At the DFT-LDA level, CaY2SnO6 [#146] (biaxial ε∥ = +3%, (10-10) plane) shows a volume of 13.9 Å³ per atom.